## MgTi2C (No. 194)
DFT-r2SCAN results
modulus of elasticity in shear: 43.8 GPa
Young's modulus: 115 GPa
Poisson's ratio: 0.31
theoretical density: 3.54 g/cm^3
bulk modulus: 101 GPa
A^U: 5.4

## Nd3Si2S8Br (No. 15)
DFT-r2SCAN results
modulus of elasticity in shear: 19.6 GPa
Young's modulus: 52.3 GPa
Poisson's ratio: 0.33
theoretical density: 4.15 g/cm^3
bulk modulus: 49.9 GPa
A^U: 1.7
experiment: density = 4.261 g/cm³ (single crystal, calculated from the X-ray cell)

## Y3Mg3C (No. 227)
DFT-r2SCAN results
modulus of elasticity in shear: 34.7 GPa
Young's modulus: 87.6 GPa
Poisson's ratio: 0.26
theoretical density: 3.58 g/cm^3
bulk modulus: 61.3 GPa
A^U: 0.07

## Ag2P2O5F2 (No. 15)
r2SCAN+rVV10 results
modulus of elasticity in shear: 11.4 GPa
Young's modulus: 31.3 GPa
Poisson's ratio: 0.37
theoretical density: 4.58 g/cm^3
bulk modulus: 36.2 GPa
A^U: 1.3

## Au4SnBi (No. 216)
DFT-r2SCAN results
modulus of elasticity in shear: 15.1 GPa
Young's modulus: 43.3 GPa
Poisson's ratio: 0.43
theoretical density: 14.6 g/cm^3
bulk modulus: 105 GPa
A^U: 0.19

## CaIn2Si2O8 (No. 14)
DFT-r2SCAN results
modulus of elasticity in shear: 33.5 GPa
Young's modulus: 88.3 GPa
Poisson's ratio: 0.32
theoretical density: 4.01 g/cm^3
bulk modulus: 79.5 GPa
A^U: 0.58

## C6H10CoO6 (No. 15)
r2SCAN+U+rVV10 results
modulus of elasticity in shear: 15.6 GPa
Young's modulus: 41.1 GPa
Poisson's ratio: 0.31
theoretical density: 1.98 g/cm^3
bulk modulus: 33.3 GPa
A^U: 1.9

## SrPt3Au2 (No. 191)
DFT-r2SCAN results
modulus of elasticity in shear: 58.4 GPa
Young's modulus: 155 GPa
Poisson's ratio: 0.32
theoretical density: 15.1 g/cm^3
bulk modulus: 146 GPa
A^U: 0.21

## CrAgAu6 (No. 123)
DFT-r2SCAN results
modulus of elasticity in shear: 25.7 GPa
Young's modulus: 72.6 GPa
Poisson's ratio: 0.41
theoretical density: 16.1 g/cm^3
bulk modulus: 139 GPa
A^U: 0.64

## Zr4ON (No. 15)
DFT-r2SCAN results
modulus of elasticity in shear: 48.3 GPa
Young's modulus: 131 GPa
Poisson's ratio: 0.36
theoretical density: 6.78 g/cm^3
bulk modulus: 153 GPa
A^U: 3.0

## BaNiGe3 (No. 63)
DFT-r2SCAN results
modulus of elasticity in shear: 41.6 GPa
Young's modulus: 105 GPa
Poisson's ratio: 0.26
theoretical density: 6.71 g/cm^3
bulk modulus: 71.1 GPa
A^U: 0.33

## Ti2(SO4)3 (No. 2)
r2SCAN+U results
modulus of elasticity in shear: 26.1 GPa
Young's modulus: 64.5 GPa
Poisson's ratio: 0.24
theoretical density: 2.74 g/cm^3
bulk modulus: 39.2 GPa
A^U: 1.6
experiment: Ti2(SO4)3 (R-3): density = 2.8 g/cm³

## BaSr5O6 (No. 12)
DFT-r2SCAN results
modulus of elasticity in shear: 54.2 GPa
Young's modulus: 135 GPa
Poisson's ratio: 0.25
theoretical density: 5.20 g/cm^3
bulk modulus: 89.5 GPa
A^U: 0.04

## BiHfNbO6 (No. 102)
DFT-r2SCAN results
modulus of elasticity in shear: 77.0 GPa
Young's modulus: 203 GPa
Poisson's ratio: 0.32
theoretical density: 7.89 g/cm^3
bulk modulus: 184 GPa
A^U: 2.0

## BiCr2TiO8 (Cmmm)
r2SCAN+U results
modulus of elasticity in shear: 98.6 GPa
Young's modulus: 255 GPa
Poisson's ratio: 0.29
theoretical density: 6.22 g/cm^3
bulk modulus: 205 GPa
A^U: 1.8

## CoNi2ZnN (No. 123)
DFT-r2SCAN results
modulus of elasticity in shear: 92.2 GPa
Young's modulus: 241 GPa
Poisson's ratio: 0.31
theoretical density: 8.19 g/cm^3
bulk modulus: 210 GPa
A^U: 0.44

## Fe2(SeO4)3 (No. 148)
r2SCAN+U results
modulus of elasticity in shear: 29.2 GPa
Young's modulus: 72.5 GPa
Poisson's ratio: 0.24
theoretical density: 3.69 g/cm^3
bulk modulus: 46.6 GPa
A^U: 0.33

## BaB4O7 (No. 31)
DFT-r2SCAN results
modulus of elasticity in shear: 129 GPa
Young's modulus: 308 GPa
Poisson's ratio: 0.20
theoretical density: 4.56 g/cm^3
bulk modulus: 169 GPa
A^U: 0.07
experiment: BaB4O7 (monoclinic, P21/c): density = 3.57 g/cm³ (single crystal)

## CoIr2Te6 (No. 12)
DFT-r2SCAN results
modulus of elasticity in shear: 50.3 GPa
Young's modulus: 125 GPa
Poisson's ratio: 0.24
theoretical density: 9.44 g/cm^3
bulk modulus: 77.6 GPa
A^U: 0.64

## Mn2Rh4GaAl (No. 123)
DFT-r2SCAN results
modulus of elasticity in shear: 89.3 GPa
Young's modulus: 233 GPa
Poisson's ratio: 0.30
theoretical density: 9.42 g/cm^3
bulk modulus: 199 GPa
A^U: 0.63

## Y4Mg3Cu (P4/mmm)
DFT-r2SCAN results
modulus of elasticity in shear: 26.1 GPa
Young's modulus: 66.3 GPa
Poisson's ratio: 0.27
theoretical density: 3.95 g/cm^3
bulk modulus: 48.0 GPa
A^U: 1.4

## LiSr3RuO6 (R-3c)
DFT-r2SCAN results
modulus of elasticity in shear: 56.6 GPa
Young's modulus: 144 GPa
Poisson's ratio: 0.27
theoretical density: 5.21 g/cm^3
bulk modulus: 105 GPa
A^U: 0.19

## Y3Ru4Al12 (No. 194)
DFT-r2SCAN results
modulus of elasticity in shear: 81.0 GPa
Young's modulus: 201 GPa
Poisson's ratio: 0.24
theoretical density: 5.21 g/cm^3
bulk modulus: 131 GPa
A^U: 0.07

## BaPd6Ga4 (No. 187)
DFT-r2SCAN results
modulus of elasticity in shear: 39.1 GPa
Young's modulus: 106 GPa
Poisson's ratio: 0.35
theoretical density: 9.27 g/cm^3
bulk modulus: 121 GPa
A^U: 0.02